First-principles data

## 3C-SiC (F-43m) with N on 1.56% of the Si sites (7.6×10²⁰ cm⁻³), periodic array of neutral dopants, at the undoped r2SCAN lattice, site symmetry 3m
r²SCAN results
remark: not checked against measurements
mean nearest-neighbor distance of N: 1.808 Å
shortest nearest-neighbor distance of N: 1.601 Å
longest nearest-neighbor distance of N: 2.428 Å
displacement of N from the lattice site: 0.33 Å
magnetic moment per dopant: 1 μB
mean nearest-neighbor distance of the replaced atom in the undoped host: 1.887 Å

## 2H-MoS2 (P63/mmc) with N on 6.25% of the S sites (2.3×10²¹ cm⁻³), bulk layered crystal, periodic array of neutral dopants, at the undoped r2SCAN+rVV10 lattice, site symmetry 3m
r²SCAN+rVV10 results
remark: not checked against measurements
mean nearest-neighbor distance of N: 1.997 Å
displacement of N from the lattice site: 0.55 Å
mean nearest-neighbor distance of the replaced atom in the undoped host: 2.405 Å

## 2H-MoSe₂ (space group P63/mmc) with N replacing 2.08% of the Se atoms (6.7×10²⁰ cm⁻³), bulk layered crystal, periodic array of neutral dopants, at the undoped r2SCAN+rVV10 lattice, site symmetry 3m
r²SCAN+rVV10 results
remark: not checked against measurements
mean nearest-neighbor distance of N: 2.000 Å
displacement of N from the lattice site: 0.76 Å
magnetic moment per dopant: 0.64 μB
mean nearest-neighbor distance of the replaced atom in the undoped host: 2.530 Å